1. bare α-quartz SiO2(0001), closed by siloxane bridges, etch step (*O)SiF3 + HF(g) → *OH + SiF4(g) (HF breaking the last Si-O back bond; once the site has reacted with 3 HF), 1.44 nm² cell: r²SCAN+rVV10 (remark: charges from the smooth valence density) Bader charge of the reacting Si atom at the transition state 3.29 e, Bader charge of the reacting O atom at the transition state -1.56 e, Bader charge of the reacting F atom at the transition state -0.79 e, Bader charge of the reacting H atom at the transition state 0.70 e